Computed values

CaLaN4 in C2, neutral N interstitial, 24-atom cell, from the pure elements | TM (remark: doubtful: it includes the strain energy of another functional's geometry) | defect formation energy: 1.60 eV